First-principles data

A neutral native S interstitial (Sᵢ) in CoS₂O₆F₂ [No. 147] (relative to the pure elements, supercell of 33 atoms) was studied in rMS-RPBEl (remark: doubtful: it includes the strain energy of another functional's geometry), where its defect formation energy equals 2.77 eV. Ti₂Ru₃Ga [No. 164] was studied in HSE06, where its near-Fermi-level density of states (DOS, window half-width ≈ 0.4 eV) equals 0.408 states/eV per atom. MgSbAs [Cmc21] was studied in SOGGA, where its near-Fermi-level density of states (DOS, window half-width ≈ 0.4 eV) equals 0.191 states/eV per atom. Within PET-OMat-S (machine-learned potential), Mg₃CdAsSe₂I [No. 1] is found to have a cell volume per atom of 30.2 Å³ per atom. Within TPSS, RbAlS₂ [No. 15] is found to have a calculated band gap Eg of 3.62 eV. Within r²SCAN+rVV10, a SnPtO₄(110) slab [No. 109] (film 4.6 angstroms in thickness) is found to have an ionization potential (IP) of 6.92 eV. ScPS₄ [No. 2] was studied in HSE06+D3, where its calculated band gap Eg equals 2.87 eV. Within r2SCAN, a neutral vacant P site (VP) in BeSnPAs [No. 9] (32-site supercell) is found to have a maximum host-atom displacement of 0.505 Å.